Compound	Space group	Theory	Remark	Result
rhombohedral YAuS₂	R-3m	evGW0@PBEsol	-	theoretical E_g 3.04 eV
cubic NbNiCuAl	F-43m	r2SCAN	without LO-TO splitting	highest Γ-point phonon frequency 292 1/cm